{"formula": "NH2/NH-terminated amorphous Si3N4 (4.3 NH2/nm², 4.3 NH/nm²)", "case": "reaction [C5H9O2]* + HfCp(NMe2)3 → NMe2* + [C5H9O2]Hf(C5H5)(NMe2)2 (HfCp(NMe2)3 = (cyclopentadienyl)tris(dimethylamido)hafnium) at a full inhibitor layer of pivalic acid (bound by tBuCOOH + NH2* → C5H9O2* + NH3; 3.4 per nm²), in-plane cell area 1.16 nm²", "xc": "optB88-vdW//r²SCAN+rVV10", "remark": "not checked against measurements; from a constrained structure, not a true saddle; its edge-sharing tetrahedra may be unusually reactive; one patch of a glass that a learned potential made; other bonds change too; the slab has a lower form", "apparent barrier (transition state vs. separated reactants) [eV]": 5.75, "activation energy E_a referenced to the adsorbed state [eV]": 6.74}
{"formula": "clean Cu(111) surface", "case": "reaction C4H10N* + H2 → BuNH2 + H* at a full inhibitor layer of butylamine (bound by BuNH2 → C4H10N* + ½ H2; 6.1 per nm²), in-plane cell area 1.48 nm²", "xc": "optB88-vdW//r²SCAN+rVV10", "remark": "r2SCAN+rVV10 missed its lab check on layers' densities and losses; a higher saddle may lie on the way; an unconfirmed saddle; the saddle may be that of another motion", "apparent barrier (transition state vs. separated reactants) [eV]": 0.72, "highest energy barrier from a minimum lying on the path itself [eV]": 0.26}
{"formula": "hydrogenated amorphous silicon carbide (a-SiC:H, 42 at.% H, Si40C44H60 cell)", "case": "reaction Si-Si + HCl → Si-Cl + H-Si of one molecule with one Si-Si bond, at one 2.49 Å bond picked for a low product, with the attacked Si bonded to 1 H, 2 C and 1 Si, and the leaving Si to 3 C and 1 Si at angles of 98°, 107° and 135° to the bond", "xc": "PBE0-D3(BJ) on r²SCAN+rVV10 geometries", "remark": "barely checked against measurements; the glass is a bond-switching model; probably about 0.2 eV too low, to judge by coupled cluster on molecules; the highest of 3 saddles", "transition-state energy relative to the gas-phase molecule and pristine glass [eV]": 2.32, "activation energy relative to the molecule's lowest-energy state next to the bond [eV]": 2.10}
{"formula": "clean Ru(0001) surface", "case": "reaction Ru(tmm)(CO)3 → Ru(tmm)(CO)2* + CO* (Ru(tmm)(CO)3 = tricarbonyl(trimethylenemethane)ruthenium) at a full inhibitor layer of 3-hexyne (bound by hexyne → C6H9* + ½ H2; 3.2 per nm²), in-plane cell area 1.57 nm²", "xc": "rev-vdW-DF2//r²SCAN+rVV10", "remark": "not checked against measurements", "apparent barrier (transition state vs. separated reactants) [eV]": 1.70, "activation energy E_a referenced to the adsorbed state [eV]": 2.04, "increase in TS energy caused by the inhibitor, relative to the uninhibited surface, each at its best site [eV]": 5.03, "ΔE, separated reactants → adsorbed products [eV]": -0.15}